First-principles data

HSE06 ΔSCF on r²SCAN+rVV10 geometries predicts that an N atom (bonded to 2 C and Hf, and to Ga of the surface; N-C 1.47 to 1.48 Å, N-Hf 2.52 Å, N-surface Ga 1.94 Å; one of 2 alike) of intact adsorbed Hf(NMe2)4 on bare β-Ga2O3 (010) surface (coverage 0.73 per nm²) (remark: not checked against measurements; the surface is metastable, as it has a lower form; partly dissociated, with a bond stretched by over 18%; a bond of the surface opens) has a N 1s BE shift from N attached to 2 C and one Hf in TDMAHf vapor of 1.49 eV.

PBEsol ΔSCF on r²SCAN+rVV10 geometries gives an N atom (in C12H30HfN3; bonded to 2 C and Hf) of the adsorbed product of the step O-H* + Hf(NEt2)4 → O-Hf(NEt2)3* + HNEt2 on hydroxylated m-HfO2(-111) slab with 2.3 singly coordinated and 2.3 bridge-bonded OH groups per nm² of surface (coverage 0.76 per nm²) (remark: not checked against measurements; the product may have lower forms) a core-level N 1s binding-energy shift relative to N bonded to 2 C and Hf in gaseous Hf(NEt2)4 of -0.16 eV.

r²SCAN ΔSCF on r²SCAN+rVV10 geometries gives an N atom (in C8H20HfN2; bonded to 2 C and Hf; one of 2 alike) of the adsorbed product of the step O-H* + O-Hf(NEt2)3* → (O)2Hf(NEt2)2* + HNEt2 (earlier: Hf(NEt2)4 binds at O-H and loses NEt2 as HNEt2) on amorphous SiO2 with 4.1 OH groups/nm² (coverage 0.69 per nm²) (remark: not checked against measurements; one small patch, and a learned potential made the glass; the surface is metastable, as it has a lower form; the product may have lower forms) a core-level N 1s binding-energy shift relative to N bonded to 2 C and Hf in gaseous Hf(NEt2)4 of 0.16 eV and an initial-state part of the N 1s shift (relative to N bonded to 2 C and Hf in gaseous Hf(NEt2)4) of 0.58 eV.